{"formula": "CH₃CH₂CH₂N(CH₃)CH₃ surface species on NiSi(010) with Ni and Si in the outermost layer (axis lengths b < a < c)", "xc": "rev-vdW-DF2", "shortest adsorbate-to-substrate N–Si bond distance [Å]": 2.12, "maximum C–C bond distance in the adsorbate [Å]": 1.53, "maximum C-N bond length within the adsorbate [Å]": 1.51}
{"formula": "SiH3N(CH3)2 adsorbed on Si-terminated MnP-type RhSi(011) (axes b < a < c) precovered with 3.8 CH2CHCH2 per nm²", "case": "1.58 nm² cell", "xc": "rev-vdW-DF2", "remark": "the layer rearranges into a higher form than its reference, and a lower one may exist; an adsorbed state may be short-lived; it may split as it lands; the layer has a lower arrangement that the search missed", "shortest adsorbate-to-substrate N–Si bond distance [Å]": 1.96, "shortest adsorbate-to-substrate Si–Rh bond distance [Å]": 2.34, "nearest-neighbor distance from adsorbate Si to surface Si [Å]": 2.81, "shortest adsorbate-to-substrate H–Rh bond distance [Å]": 1.65, "C-N bond length of the adsorbed species [Å]": 1.48, "N-Si bond length of the adsorbed species [Å]": 1.88}